Calculated properties

Calculations on the etch step (*O)3SiCl + H2O(g) → (*O)3Si(OH) + HCl(g) (H2O replacing Cl) on alpha-cristobalite SiO₂ (101) surface bearing 4.9 Cl per square nanometre (simulation cell with a 1.63 nm² cross-section parallel to the surface) with r2SCAN+rVV10 yield an interatomic Si-O distance in the activated complex (bond made by the reaction) of 1.74 angstrom, an interatomic Cl-H distance in the activated complex (bond made by the reaction) of 1.79 angstrom, an interatomic O-H distance in the activated complex (bond cleaved by the reaction) of 1.05 angstrom, an interatomic Si-Cl distance in the activated complex (bond cleaved by the reaction) of 2.54 angstrom and a lower bound on the imaginary frequency of the transition state of 257 cm^-1.